DFT results

WC predicts that the (110) surface of CsCl-type CsH (Pm-3m) (15.8 Å film) (remark: doubtful: it includes the strain energy of another functional's geometry) has an E$_{surf}$ of 0.2 J m⁻².

DFT-PBEsol gives the Ni$_3$Rh(100) surface (Pmmn) (slab thickness = 8.2 Å) an E$_{surf}$ of 2.2 J m⁻².